Simulation summary

monoclinic SrMgZnAgSi2 (Cm) | HSE06 (remark: doubtful: it includes the strain energy of another functional's geometry) | mixing energy relative to SrMgAg2Si2 and SrMgZn2Si2 in the P-3m1 structure 12.70 meV/atom